compound, space group, case, functional, Curie-Weiss temperature by the fit to orders [K]
monoclinic gadolinium borate, #15, transition: Néel, r2SCAN fit to orders, -9